According to r²SCAN, Cr3Si-type Mo₃Sn (remark: not checked against measurements) has a spin-summed Fermi surface area of 31.1 Å⁻², a ⟨vF⟩ of 5.83 ×10⁵ m/s and a Fermi-level DOS per atom of 0.559 states/(eV atom).

According to r2SCAN-D4//ωB97X-D3(BJ), the gas-phase bond fission of CrCl₄ yielding CrCl₃ + Cl (remark: not checked against measurements) has a BDE at 0 K of 2.98 eV.

According to binary-encounter-Bethe (BEB) theory on Hartree-Fock orbitals with an ωB97M-V threshold, gaseous Zn(NHtBu) (name: (tert-butylamido)zinc) (remark: not checked against measurements) has a total ionization cross section at an incident electron energy of 8 eV of 0.0674 Å², a total ionization cross section at an incident electron energy of 10 eV of 0.510 Å², a total ionization cross section at an incident electron energy of 12 eV of 1.09 Å², a total ionization cross section at an incident electron energy of 15 eV of 2.51 Å², a total ionization cross section at an incident electron energy of 20 eV of 5.84 Å² and a total ionization cross section at an incident electron energy of 30 eV of 10.8 Å².

At the PBE0-D3(BJ) level, the gas-phase reaction ScCl3(NCMe) → ScCl3 + MeCN (NCMe: acetonitrile) shows a d(Sc-N) to the leaving ligand in the reactant of 2.229 Å, a Σ(Wiberg-Mayer bond orders) to the leaving ligand of 0.37, a relaxed force constant of the bond that breaks of 106 N/m, a Bader fragment charge of the leaving ligand before dissociation of 0.07 e and a De (frozen fragment geometries) of 144 kJ mol⁻¹.

According to HSE, N_O in amorphous In-Zn oxide (In:Zn = 1:1) (O site, originally CN = 3 with r(O–Zn) = 1.86, 1.88 Å and r(O–In) = 2.07 Å) (remark: a learned potential made the glass; not checked against measurements, and a related check on crystals missed; one site in one model) has an E(+1/-1) - E_VBM of 1.41 eV.

At the optB86b-vdW level, an antiparallel bilayer of MoSe2 in AbA BaB stacking (bottom-up stacking notation, uppercase anions) (remark: not checked against measurements) shows a frequency of the shearing vibration between rigid layers of 18.0 1/cm and an ω_LBM (rigid layers) of 30.6 1/cm.

According to r2SCAN with semicore states, a Zn atom (bonded to 4 O at 1.92 to 2.12 Å) in amorphous InGaZnO4 of low density (4.75 g/cm³) (defect-free, quenched sample 4) (remark: such values missed their lab check; a learned potential made the glass) has a QCC C_Q for Zn-67 of 33.0 MHz.

According to optB88-vdW//rev-vdW-DF2, the bond scission of adsorbed CH₃NC that gives CH₂NC* and H* on tungsten (110) (remark: not checked against measurements) has a surface reaction energy ΔE, each adsorbate in its own cell of 0.07 eV.

At the HSE06-D3(BJ) on r2SCAN+rVV10 geometries level, one O₂ molecule on a freestanding h-BN monolayer with one hydrogen-passivated nanopore (a six-atom hexagon removed, 6 rim atoms, one H per rim atom) (remark: r2SCAN+rVV10 missed its lab check on the few such cases measured; the molecule can also react with the sheet; partly strain, at r2SCAN+rVV10's lattice constant) shows an ETS − E_sheet − E_gas for permeation of 1.27 eV and an activation energy for permeation from the physisorbed state of 1.35 eV.

At the r²SCAN level, an In atom (neighbours O at 2.01, 2.08, 2.18, 2.23 and 2.24 Å; nearest metal Zn at 2.93 Å; 5.02 Å from the defect) at an O vacancy (charge +1; the missing O was bonded to 1 In, 1 Ga and 2 Zn; nearest metals Zn at 1.8 Å, Zn at 1.8 Å, In at 2.6 Å, Ga at 2.9 Å and Zn at 3.5 Å) in In-Ga-Zn oxide (amorphous, 5:1:6 metal atomic ratio) (remark: not checked against measurements; a learned potential made the glass; it may ionize in a larger cell; this method's Ga and In couplings were 30 to 70% too small in two measured radicals; the isotropic part lacks core polarization; this form is never the stable one in HSE06) shows an a_iso(¹¹⁵In) of 86.8 MHz, a ¹¹⁵In HFCC (smallest-magnitude principal component) of 83.9 MHz, a second-strongest principal hyperfine coupling to the indium-115 nucleus of 84.1 MHz and a strongest principal hyperfine coupling to the indium-115 nucleus of 92.6 MHz.

According to RPBE//rev-vdW-DF2, the reaction of adsorbed Al(CH₃)₃Cl with adsorbed MoO₂Cl to form adsorbed Al(CH₃)₂Cl and MoO₂(CH₃)Cl on Mo(111) (remark: close to its periodic image, so may depend on the cell's size; the barrier may be far too high, as the path may not begin at the reactant's lowest pose; only an estimate, as no saddle converged; further bonds break past the saddle) has an activation barrier with respect to the separately adsorbed reactants of 1.07 eV.

According to HSE06-D3(BJ)//r2SCAN+rVV10, the reaction O-[C3H9Si]* + TiBr4 → O-TiBr3* + [C3H9Si]Br at a full inhibitor layer of (dimethylamino)trimethylsilane (bound by SiMe3(NMe2) + H* → SiC3H9* + C2H7N; 0.7 per nm²) on amorphous SiO₂ with a methylated surface, used as a model of SiOCH, having 2.8 Si-CH₃ and 1.4 OH per square nanometer (lateral cell area: 1.45 nm²) (remark: not checked against measurements; one patch of a glass that a learned potential made; the slab may have a lower form) has a saddle-point energy relative to the isolated reactants of 1.23 eV, a transition-state energy relative to the adsorbed state of 1.98 eV, an E(adsorbed products) − E(separated reactants) of -0.50 eV and an energy of the separated products relative to the separated reactants of -0.13 eV.

At the optB88-vdW//rev-vdW-DF2 level, adsorbed CH₂N(CH₂)CHC(CH₂)O on Cu(111) (remark: the same calculation in rev-vdW-DF2 missed its lab check) shows an energy of formation from CH₄(g), H₂O(g), NH₃(g) and H₂(g) of 6.88 eV.

According to B2GP-PLYP-D3(BJ)//ωB97X-D3(BJ), gaseous Mo(iPrCp)2 (name: bis(isopropylcyclopentadienyl)molybdenum) (remark: the singlet is spin-contaminated, so the true gap is probably about twice this) has a singlet–triplet electronic energy gap (ES − ET) of 0.25 eV.

At the RPBE//rev-vdW-DF2 level, the dissociation step *Ru(OH)F₄ → *RuF₄ + *OH on the (0001) facet of Ru (remark: this method puts whole depositions too far uphill) shows a surface reaction energy ΔE, each adsorbate in its own cell of -0.01 eV.

According to r2SCAN+SOC, orthorhombic LuSi [#63] (geometry optimized at the r²SCAN level, axis convention c < a < b) has a specific Sharvin conductance, (111) plane of 0.573 ×10¹⁵ S/m².

According to transition-state theory on r2SCAN+rVV10 (no better than guessing on published processes), the initial uptake of AlCl3 after the inhibitor aniline (100 Pa; a layer with a one-molecule gap in each cell wherever it stays) on bare Ru(0001) versus amorphous SiO2 with 4.1 OH per nm² (precursor at 10 Pa) (remark: this method missed its lab check on sticking probabilities; first steps on ideal surfaces, not a film's selectivity; one patch of a glass that a learned potential made; the reference surface relaxed to a lower form; the slab has a lower form; this approach missed its lab check on selectivity; uptake on Ru(0001) may be too high; uptake on SiO2 may be too high) has a decadic logarithm of the uptake rate ratio r(Ru(0001))/r(SiO₂) at 150 °C of 0.0, a decadic logarithm of the uptake rate ratio r(Ru(0001))/r(SiO₂) at 250 °C of 0.0 and a decadic logarithm of the uptake rate ratio r(Ru(0001))/r(SiO₂) at 350 °C of 0.0.

According to r²SCAN, a Ti-for-Mo substitution in molybdenite (MoS₂) [#194] (2H polytype, at the measured lattice, charge -2, atom: S with 1 Ti at 2.40 Å and 2 Mo at 2.41 Å, 2.4 Å from the defect) has a ground-state partial charge on sulfur from Bader analysis of -0.74 e and a change in S Bader charge relative to the perfect crystal of -0.12 e.

According to PBEsol on rescaled r2SCAN geometries, a freestanding NW (wire axis ∥ [110], D = 1.48 nm) of tetragonal CuAl₂ [#140] (102 atoms/cell, cell formula Al₆₈Cu₃₄) (remark: not checked against measurements) has an excess energy with respect to bulk at 0 K of 0.362 eV/atom and an effective surface energy γ_eff at 0 K (excess energy per nominal area) of 1.49 J/m².

At the LDA level, Be-doped rock-salt MgO (1 Be replacing Mg in 16 formula units) ((001) film clamped to the lattice of VN, space group Cm, pseudocubic axes a ≤ b, single domain at 0 K and fixed strain) (remark: not checked against measurements; r2SCAN+rVV10 missed a lab check of how strain shifts anatase's soft mode; r2SCAN+rVV10 misses the rise in permittivity seen in real (Be,Mg)O films) shows a field-induced polarization perpendicular to the film at 1 MV/cm, for the softer field polarity of 1.04 μC cm⁻² and an energy stored per unit volume at a through-thickness field of 1 MV/cm of the softer polarity of 0.52 J/cm³.

According to HSE06 ΔSCF on r2SCAN geometries, a B–P defect pair (B_{Ge}–P_{Ge}) in zinc-blende Si₀.₅Ge₀.₅ [#216] (an ordered alloy, charge 0, atom: P with 4 Si at 2.34 to 2.42 Å, part of the defect) (remark: such values missed their lab check, which had only other elements; one k-point can split like atoms by about 0.3 eV) has a P 2p core-level binding energy shift relative to substitutional P on the Ge site in charge state +1 of -0.34 eV.

According to RPBE+D4, Rh self-diffusion along the coincidence interface of Rh(111) with two sheets of graphene (13:16 surface unit cell match, twist angle 13.9°, graphene strain -1.6% and -1.6%) (remark: the same calculation in r2SCAN missed its lab check; an idealized interface; its dispersion energy is unsure) has a vacancy formation energy of Rh of 1.71 eV and an energy of formation of a Rh self-interstitial of 2.03 eV.

At the ωB97X-D3(BJ) level, gaseous SbHF2⁺ (doublet, rearranged, cation of: difluorohydridoantimony) shows an ω_harm (mode 1 of 6, numbered by increasing wavenumber) of 128 1/cm, an ω_harm (mode 2 of 6, numbered by increasing wavenumber) of 216 1/cm, an ω_harm (mode 3 of 6, numbered by increasing wavenumber) of 263 1/cm, an ω_harm (mode 4 of 6, numbered by increasing wavenumber) of 520 1/cm, an ω_harm (mode 5 of 6, numbered by increasing wavenumber) of 705 1/cm and an ω_harm (mode 6 of 6, numbered by increasing wavenumber) of 3859 1/cm.

According to optB88-vdW//r2SCAN+rVV10, the reaction Ge2H6 → GeH3* + GeH3* on bare Si(100), with buckled dimers (p(2×2)) (1.18 nm² cell) (remark: not checked against measurements; other bonds change too) has an annealed-surface reaction energy, separated reactants to adsorbed products of -2.47 eV.